Calculated properties

1. atomic N adsorbed on bare monoclinic WO<sub>3</sub>(001), coverage 0.92 per nm², reacted: NO (with O from the surface, on W): r²SCAN+rVV10 (remark: not checked against measurements; other products may be lower) ΔE<sub>ads</sub>, reactive, from the gas phase (exothermic < 0) -1.95 eV
2. polar orthorhombic (Pca21) HfO2 with La on 3.12% of the cation sites and H on 1.56% of the anion sites, stress-free, one quasi-random Hf31LaO63H cell: DFT-LDA (remark: not checked against measurements) Hill-averaged bulk modulus 231 GPa, shear modulus (Voigt–Reuss–Hill average) 116 GPa
3. monoclinic ZrO2 (space group P21/c), Ga on Zr's site next to La on Zr's site, charge -1, spin 1/2, about C1 symmetry, nucleus: Zr with 7 O at 2.02 to 2.34 Å, 2.14 Å from the atom with the most spin: r²SCAN on HSE06 geometries (remark: this charge is never the stable one; the isotropic part is numerically unsure by about 3 MHz; the isotropic part lacks core polarization; in a test radical the isotropic part was over 25% off the all-electron value) a<sub>iso</sub>(⁹¹Zr) 4.25 MHz
4. near-interface carbon interstitial in SiO<sub>2</sub>/4H-SiC(1-100), 4H-SiC, 2.4 Å in from interface 1, coordinated by 1 C and 2 Si when charged +2 and by 1 C and 3 Si when charged -2: HSE (remark: one site in one model; its depth differs with its charge) net magnetic moment (spin only) in charge state +1 1 Bohr magnetons, d(C–C), shortest bond of the C atom, q = +1 1.309 Å, net atomic charge on the C atom from IAO population analysis, charge state +1 -0.45 e, Hirshfeld spin on the main spin-bearing atom, C, q = +1 0.30 Bohr magnetons
5. near-surface diffusion of Cl away from the bulk in Al/Ni-terminated NiAl(110), θ = 1.4 Cl atoms nm⁻², segregation from the preferred site 2.15–4.3 Å deep to the preferred surface site: rev-vdW-DF2 (remark: not checked against measurements; the saddle leads to a state with a displaced host atom; not the effective barrier, as the route passes a lower minimum that would trap the atom) saddle-point energy relative to the initial site, ZPE not included 0.10 eV
6. reaction Ir(cod)(Cp)* → Ir(cod)* + (Cp)* on Ir(111) precovered with 7.4 O per nm², 1.61 nm² cell, cod: 1,5-cyclooctadiene: harmonic transition-state theory on rev-vdW-DF2 (remark: this method missed its lab check on clean surfaces' barriers; DFT didn't follow the whole path; may be too fast, as any rise to the separated fragments isn't counted) log10 of the rate constant of the forward reaction in s⁻¹ at 200 °C -5.5, log10 of the rate constant of the forward reaction in s⁻¹ at 300 °C -2.1, log10 of the rate constant of the forward reaction in s⁻¹ at 400 °C 0.3
7. indium phosphide, Ag dopant on an In site, most favourable atomic arrangement for each defect charge: HSE P<sub>min</sub> (q = 0), lowest principal value of the elastic dipole tensor P<sub>ij</sub> (P > 0 for expansion) -4.1 eV, second-largest principal component of the elastic dipole tensor for charge state 0 (positive if the defect expands the lattice) -4.1 eV, largest principal value of the elastic dipole tensor in charge state 0 (positive for lattice expansion) 2.2 eV
8. SiO<sub>2</sub>(101) (α-cristobalite) with 4.9 F nm⁻², etch step (*O)2SiF2 + Cl(g) → (*O)SiClF2 + *O• (Cl• breaking the Si-O back bond, from the Si side; once the site has reacted with 1 HF), 1.63 nm^2 surface supercell: transition-state theory on HSE06-D3(BJ)//r²SCAN+rVV10 with a ωB97M-V cluster correction (remark: r2SCAN+rVV10 missed its lab check on barriers; semilocal DFT tends to lower or remove radicals' barriers; without the halogen atom's spin-orbit coupling) log10 of the rate in s⁻¹ at which a free site reacts over the barrier with the gas at 1 Torr, 25 °C -22.9, log10 of the rate in s⁻¹ at which a free site reacts over the barrier with the gas at 1 Torr, 250 °C -11.2, log10 of the rate in s⁻¹ at which a free site reacts over the barrier with the gas at 1 Torr, 600 °C -4.8
9. monoclinic hafnium oxide, complex formed by an interstitial Cu atom and a Sr dopant on a Hf site, most favourable atomic arrangement for each defect charge: r²SCAN (remark: the supercell may bias an open shell's anisotropy; not checked against measurements) P<sub>min</sub> (q = 0), lowest principal value of the elastic dipole tensor P<sub>ij</sub> (P > 0 for expansion) 18.8 eV, second-largest principal component of the elastic dipole tensor for charge state 0 (positive if the defect expands the lattice) 23.1 eV, largest principal value of the elastic dipole tensor in charge state 0 (positive for lattice expansion) 34.3 eV
10. an extra In atom in hydrogenated amorphous silicon carbonitride (SiCN:H) with 21% H, charge +1, mean over cells: PBEsol on r²SCAN geometries (remark: not checked against measurements; the glass is a bond-switching model; the guest binds to a flaw of the glass in some cells; the glass settles at the lowest site, which raises the barrier; a lower path may be missing) E<sub>m</sub> (10 Å, from lowest-energy site) 2.82 eV
11. tetragonal SrTiO3 (space group I4/mcm), Rh on Ti's site, charge 0, spin 1/2, about C1 symmetry, nucleus: O with 1 Ti at 1.95 Å, 1 Rh at 1.96 Å and 3 Sr at 2.68 to 2.76 Å, 1.96 Å from the atom with the most spin, mean of 2 alike: HSE (remark: some of the distortion may be the host's own) principal component of A(¹⁷O) with the smallest absolute value 6.35 MHz, intermediate-magnitude principal value of the ¹⁷O hyperfine tensor 7.54 MHz, largest-magnitude principal value of the ¹⁷O hyperfine tensor -25.4 MHz, core contribution to the ¹⁷O Fermi contact term 8.22 MHz
12. tantalum nitride (space group No. 189), B diffusing interstitially, at the energy minimum B displaces one N atom and sits on its lattice site: r²SCAN+rVV10 on rescaled r²SCAN geometries (remark: not checked against measurements) diffusion barrier along [001] without ZPE correction 3.24 eV, migration energy E<sub>m</sub> along [001] including r2SCAN ZPE 3.21 eV
13. Ge-Si bond breaking by HF(aq) plus H<sub>3</sub>O⁺(aq) in SiGe modeled as a GeH(SiH<sub>3</sub>)(OH)-SiH<sub>3</sub> cluster, direct mechanism with no adduct intermediate, 3 additional explicit waters, preformed etchant complex at 1 mol/L: ωB97M-V/C-PCM//B3LYP-D4 (remark: this method missed its lab check) free energy of the pre-reaction complex with respect to the isolated reactants at 25 °C 18.0 kJ mol⁻¹, G<sub>rel</sub> of the TS (Ge–F formation + Ge–Si scission + 3 H transfers, 25 °C, zero at isolated reactants) 168.3 kJ mol⁻¹, G(product complex) − G(separated reactants) at 25 °C -12.2 kJ mol⁻¹
14. H-terminated Si(110) (one H per surface Si atom), etch step F(g) → F (on the site's neighbour Si), with the surface's Si-Si (the named bond) parted (the first reaction of F• near the Si-Si chain bond of (*Si)(*SiH)SiF2; once the site has reacted with 1 HF), supercell cross-section 1.25 nm²: r²SCAN+rVV10 change in surface-normal dipole per cell with products adsorbed vs. the pre-reaction surface (outward positive) -0.06 e Å
15. gallium arsenide, complex formed by an As vacancy defect and a Be dopant on a Ga site, charge 0, Cs symmetry, local vibrational mode: the 2nd highest of 3, mainly a stretch of As-Be: r²SCAN harmonic frequency ω 558 cm^-1, harmonic vibrational frequency (64-site supercell, single k-point) 570 cm^-1
16. H adatom on Al-terminated θ-CuAl<sub>2</sub>(001) with 7.5 I per nm² preadsorbed, cell cross-section 1.46 nm^2: r²SCAN+rVV10//rev-vdW-DF2 (remark: the same calculation in rev-vdW-DF2 missed its lab check on clean surfaces; the surface itself rearranges; may include a further rebuilding of the surface) E<sub>form</sub> (ref. H<sub>2</sub>(g)) 0.01 eV, adsorption energy relative to that on the clean surface (positive = destabilized) 0.09 eV
17. wurtzite GaN (space group P63mc), Mn on Ga's site next to interstitial Be, charge +1, spin 5/2, about Cs symmetry, nucleus: Ga with 4 N at 1.91 to 1.97 Å, 3.21 Å from the atom with the most spin: DD-PBE0 on HSE06 geometries (remark: the isotropic part lacks core polarization) A<sub>iso</sub>(⁶⁹Ga) 13.7 MHz, axial hyperfine coupling constant b of ⁶⁹Ga (with A∥ = a + 2b) 0.95 MHz
18. amorphous InZnO_x (In/Zn = 1/5), Zn atom (bonded to 4 O; 2.76 Å from the defect) at interstitial H (charge +1; as a hydroxyl; nearest metals Zn at 2.3 Å, Zn at 2.4 Å, Zn at 2.8 Å, Zn at 2.8 Å and Zn at 2.8 Å): HSE06 on r²SCAN geometries (remark: such values missed their lab check; a learned potential made the glass) nuclear quadrupole coupling constant C_Q of ⁶⁷Zn 24.5 MHz
19. In-Ga-Zn oxide (amorphous, 3:1:2 metal atomic ratio), O atom (bonded to 1 In and 2 Ga; 3.21 Å from the defect) at interstitial H (charge +1; as a hydroxyl; nearest metals Zn at 2.4 Å, Zn at 2.5 Å, Zn at 2.7 Å, Zn at 2.8 Å and Ga at 3.1 Å): LAK on r²SCAN geometries (remark: such values missed their lab check; a learned potential made the glass) ¹⁷O C_Q 5.33 MHz
20. the gas-phase ligand exchange MoH2Cl2 + BH3 → MoH3Cl + BH2Cl: CCSD(T)//ωB97X-D3(BJ) (remark: not checked against measurements; the saddle lies below the separated products; its basis overbinds saddles with such heavy atoms, so the barrier is probably too low) ΔH‡(298 K) relative to separated reactants on the triplet surface -39.6 kJ mol⁻¹
21. reaction Mo((CH3)3CN)2(N(CH3)2)(NH2)* → Mo((CH3)3CN)2(HN(CH3)2)(NH)* on Mo/N-terminated β-Mo2N(001): harmonic transition-state theory on optB88-vdW//rev-vdW-DF2 (remark: the same calculation in rev-vdW-DF2 missed its lab check on barriers) lg(k<sub>rev</sub>/s⁻¹) at 300 °C 8.7
22. Co(tmeda)Cl2 adsorbed on Co/Si-terminated CoSi(100) precovered with 6.4 Cl per nm², 1.56 nm² cell, tmeda: tetramethylethylenediamine: rev-vdW-DF2 adsorbate net charge from Bader charge analysis 0.25 e, ΔΦ (after minus before adsorption) -1.91 eV, ω<sub>max</sub> of the adsorbate (harmonic) 3060 cm^-1
23. disilicon dinitride oxide (space group No. 36), complex formed by a P dopant on a Si site and a P dopant on a Si site, charge -1, spin 1/2, about C1 symmetry, nucleus: Si with 1 O at 1.63 Å and 3 N at 1.71 to 1.74 Å, 2.98 Å from the atom with the most spin: r²SCAN on HSE06 geometries (remark: this charge is never the stable one; the isotropic part lacks core polarization) ²⁹Si isotropic hf coupling (A<sub>xx</sub> + A<sub>yy</sub> + A<sub>zz</sub>)/3 -57.6 MHz, anisotropic part b of the silicon-29 hyperfine interaction (where A∥ = a + 2b) -2.67 MHz
24. (10-14) surface of MgCl<sub>2</sub>, ligand transfer Cl* + SiI(CH3)3 → I* + SiCl(CH3)3, which hands I to a top Mg atom (originally bonded to 5 Cl), 1.56 nm^2 surface supercell: r²SCAN+rVV10 zero-point correction to the activation barrier from the adsorbed state -0.01 eV, ZPE correction to the transition-state energy (vs. separated reactants) -0.01 eV, zero-point energy correction to the pre-reaction adsorption energy 0 eV, zero-point energy correction to the reaction energy, from separated reactants to separated products 0.01 eV
25. a-C:H (36% H) containing one added W atom, E<sub>F</sub> at midgap: r²SCAN+rVV10 on r²SCAN geometries (remark: not checked against measurements; the glass is a bond-switching model; no lower charge was tried; an electronic state is unsure) thermodynamically stable charge state 0.00 e
26. β-Si3N4(0001) with 6.0 NH2 and 6.0 NH per nm², C atom (in C6H14O3V; bonded to H, O and 2 C; one of 2 alike) of the adsorbed product of the step N-H* + VO(OiPr)3 → N-VO(OiPr)2* + iPrOH, coverage 0.67 per nm²: r²SCAN ΔSCF on r²SCAN+rVV10 geometries (remark: its lab check passed, but had no case like this; the product may have lower forms) binding energy E<sub>b</sub> of the carbon 1s level with respect to the vacuum level of the surface without adsorbates (calibrated to one measured line) 290.72 eV
27. the gas-phase dissociation YCl3(NMe3) → YCl3 + NMe3: ωB97M-V//ωB97X-D3(BJ) (remark: not checked against measurements) bond dissociation energy (BDE) at 0 K 1.74 eV
28. In-Ga-Zn oxide (amorphous, 1:1:2 metal atomic ratio), In atom (bonded to 6 O; 3.54 Å from the defect) at interstitial H (charge -1; as H on metal; nearest metals Zn at 1.6 Å, Zn at 1.9 Å, Ga at 2.5 Å, Zn at 2.6 Å and Ga at 3.0 Å): r²SCAN (remark: such values missed their lab check, which had only other elements; a learned potential made the glass; usually not the lowest form at this charge) ¹¹⁵In NQCC (C_Q) -155 MHz, EFG tensor asymmetry 0.62
29. (112)[1-10] symmetric tilt grain boundary in C11b MoSi2, pulled along its normal at 0 K with the lateral lattice held, 42-site bicrystal 4.5 Å across at its narrowest with boundaries 14 Å apart, 450 eV cutoff, strain counted from the clean bicrystal's length: r²SCAN distance between the Mo-Si neighbours that the load stretches most (at 0% strain) 2.75 Å, r<sub>void</sub> (largest void, to the closest nucleus) at 0% applied strain 2.3 Å
30. 2H-tungsten diselenide (space group No. 194), complex formed by a Se vacancy defect and a Nb dopant on a W site, 2H polytype, at the measured lattice, charge -1, atom: W with 5 Se at 2.50 to 2.54 Å and 1 Nb at 3.11 Å, 2.5 Å from the defect: r²SCAN ground-state Bader charge of W 0.84 e, defect-induced change in the Bader charge on tungsten -0.24 e
31. copper (space group No. 225), bound vacancy–bromine pair, Br coordinated by 12 Cu, vacancy formation energy included, Br from HBr releasing H<sub>2</sub>: PBEsol on rescaled r²SCAN geometries (remark: not checked against measurements) dissolution energy neglecting zero-point vibrations 2.50 eV, dissolution energy with r2SCAN zero-point correction 2.49 eV
32. amorphous In-Ga-Zn oxide (In:Ga:Zn = 1:3:2), Ga atom (bonded to 4 O; 3.55 Å from the defect) at interstitial H (charge +1; as a hydroxyl; nearest metals Zn at 2.2 Å, Zn at 2.4 Å, In at 2.6 Å, Zn at 2.6 Å and Ga at 2.9 Å): r²SCAN (remark: such values missed their lab check; a learned potential made the glass) ⁷¹Ga C_Q -13.4 MHz, EFG tensor asymmetry 0.89